DFT results

Ru2IrNi2Al5 (P4mm), -1.5% uniaxial strain along [100]
functional: rVV10
density of states within about 0.2 eV of the Fermi level: 0.428 states/eV per atom

Co2NiSn2 (R3m)
functional: optPBE-vdW
density of states within about 0.2 eV of the Fermi level: 0.759 states/eV per atom